First-principles data

Crystal & Symmetry & Functional & Result \\
\hline
Rb3NpV2Se6 & C2/m & r2SCAN+rVV10 & formation enthalpy -1.4 eV atom⁻¹ \\
LiPdRhO4 & Imma & DFT-r2SCAN & mean net atomic charge of Li from Bader analysis 0.91 e; mean net atomic charge of Pd from Bader analysis 1.44 e; mean net atomic charge of Rh from Bader analysis 1.40 e; mean net atomic charge of O from Bader analysis -0.94 e \\
ZrNiPb & F-43m & DFT-r2SCAN & closest Ni–Pb contact distance 2.68 angstrom; closest Zr–Ni contact distance 2.68 angstrom \\
CoBr2 & P-3m1 & r2SCAN+U+rVV10 & ⟨μ_spin(Co)⟩ including induced moments 3 Bohr magnetons \\
Y2Rh5B2Sb & P4/mbm & DFT-r2SCAN & plasma energy 3.59 eV; v_F,rms 5.09 ×10⁵ m/s; ρλ 22.0 ×10⁻¹⁶ Ω m²; lowest plasma frequency ω_p 1.89 eV; largest principal plasma frequency 5.61 eV; ρ × λ (best axis) 9.76 ×10⁻¹⁶ Ω m² \\
potassium pentaselenide & P2_12_12_1 & r2SCAN+rVV10 & elastic tensor component C11 29.5 GPa; elastic tensor component C12 12.3 GPa; elastic tensor component C13 9.4 GPa; elastic tensor component C22 34.5 GPa; elastic tensor component C23 13.3 GPa; elastic tensor component C33 27.5 GPa \\
YCu11Ga & C2/m & DFT-r2SCAN & elastic tensor component C44 73.5 GPa; elastic tensor component C55 39.6 GPa; elastic tensor component C66 42.5 GPa; elastic tensor component C15 -4.1 GPa; elastic tensor component C25 -2.3 GPa; elastic tensor component C35 1.4 GPa \\
TlInPo2 & I4/mcm & r2SCAN+rVV10 & valence-band hole effective mass within the ab plane 0.27 m_0; hole mass parallel to the c-axis 1.2 m_0 \\
Pd14ZnAl & P4/mmm & DFT-r2SCAN & Al quadrupolar coupling magnitude 1.47 MHz; highest nuclear quadrupole resonance frequency of aluminum 0.441 MHz \\
Ca3RhGa3 & C2/m & DFT-r2SCAN & average volume of calcium atoms by Bader partitioning 15.5 Å3; average volume of rhodium atoms by Bader partitioning 26.3 Å3; average volume of gallium atoms by Bader partitioning 30.2 Å3 \\
AgPtF6 & P-1 & DFT-r2SCAN & average volume of silver atoms by Bader partitioning 15.6 Å3; average volume of platinum atoms by Bader partitioning 12.0 Å3; average volume of fluorine atoms by Bader partitioning 13.6 Å3 \\
LiTl3Pa2Te6 & C2/m & r2SCAN+rVV10 & theoretical minimum vertical gap between the valence and conduction bands 0.80 eV; theoretical band gap including spin-orbit coupling 0.60 eV \\
LaMg2Zn2Sn2 & R-3m & DFT-r2SCAN & C_abs/V of a small sphere in water (400–700 nm) 9.7 μm²/μm³; C_abs/V of a small sphere in water (700–1350 nm) 4.3 μm²/μm³ \\
Ba2TbAg5S6 & C2/m & DFT-r2SCAN & E(VB) − E(VB−1) 0.32 eV \\
YHfGa6 & P4/mmm & DFT-r2SCAN & NN Ga–Ga separation 2.88 angstrom; closest Hf–Ga contact distance 2.88 angstrom; closest Y–Ga contact distance 2.94 angstrom \\
Cs2MgVCl6 & P-3m1 & r2SCAN+U+rVV10 & formation enthalpy -2.1 eV atom⁻¹ \\